With PBEsol, we obtain for tetragonal MgPt2Al(100) surface (space group I4/mmm) (d_slab = 10.2 Å) a work function of 4.5 eV. With LDA, we obtain for rhombohedral Ti(11-20) surface (space group R-3m) (d_slab = 7.2 Å) a work function of 3.3 eV. As measured, Ti (P63/mmc) has a work function of 4.33 eV (clean surface in vacuum). With r2SCAN+rVV10, we obtain for tetragonal Ir2PtNiAl4(110) surface (space group P4mm) (d_slab = 10.4 Å) a work function of 5.1 eV. With HSE12, we obtain for tetragonal AgCu3(110) surface (space group P4/mmm) (d_slab = 9.5 Å) a work function of 4.1 eV. With PBEsol, we obtain for trigonal RuRhCoAl(11-20) surface (space group P3m1) (d_slab = 5.4 Å) a work function of 4.5 eV. Calculations on Al_{Pt} in a sheet of PtSe2 (1 out of 12) with LDA yield a work function of 6.0 eV. Calculations on tetragonal Ti3TaRu2(110) surface (space group P4/mmm) (d_slab = 8.6 Å) with r2SCAN+SOC yield a work function of 4.5 eV. With PBEsol+SOC, we obtain for orthorhombic CeAl(110) surface (space group Cmcm) (d_slab = 8.6 Å) a work function of 3.0 eV. Calculations on tetragonal V3PdCu(110) surface (space group I4mm) (d_slab = 6.4 Å) with HSE06 yield a work function of 4.6 eV. Calculations on the (110) surface of Hf3TaRh2 (space group P4/mmm) (9.2 Å film) with TASK yield a work function of 3.9 eV. Calculations on orthorhombic Sc2Pd2Ga(100) surface (space group Immm) (d_slab = 8.5 Å) with BEEF-vdW yield a work function of 4.2 eV. With HSE06, we obtain for cubic TiW3(110) surface (space group Fm-3m) (d_slab = 6.7 Å) a work function of 4.9 eV. With PBEsol+SOC, we obtain for a (111) surface slab of Y2Ni6B (with a thickness of about 9 Å, orientation given in the ordered crystal's own axes) a work function of 3.8 eV. With HISS, we obtain for monoclinic Sr2Pt2Sn(100) surface (space group C2/c) (d_slab = 9.8 Å) a work function of 2.7 eV. Calculations on the (100) surface of UCuBi2 (space group P4/nmm) (6.8 Å film) with PBEsol (remark: not the ground state) yield a work function of 3.9 eV. Calculations on tetragonal HfTi2Si2(101) surface (space group P4/mbm) (d_slab = 9.0 Å) with PBEsol yield a work function of 3.7 eV. With LDA, we obtain for hexagonal MnAl5(10-10) surface (space group P-62m) (d_slab = 4.0 Å) (remark: doubtful) a work function of 4.3 eV. Calculations on a (11-20) film of Y2PtTe (about 10 Å thick (on the ordered crystal's own axes)) with PBEsol yield a work function of 3.5 eV. Calculations on orthorhombic La3Cu2Sn2(100) surface (space group Immm) (d_slab = 6.6 Å) with PBEsol yield a work function of 3.4 eV. With r2SCAN, we obtain for a two-dimensional (2D) nanosheet of Ag2RuBr6 a work function of 6.2 eV. With PBEsol, we obtain for the (10-11) surface of MgIn6Sn2 (space group P-3m1) (8.2 Å film) a work function of 4.0 eV. With HSE06, we obtain for a (001) surface slab of LaAu (thickness ≈ 9 Å) (remark: doubtful: this k-mesh is coarse for a metal) a work function of 2.8 eV. With HSE06, we obtain for monoclinic Pt8PdAl2(001) surface (space group C2/m) (d_slab = 11.9 Å) a work function of 5.0 eV. With PBEsol, we obtain for orthorhombic W2NiB2(010) surface (space group Immm) (d_slab = 4.5 Å) (remark: doubtful) a work function of 5.1 eV.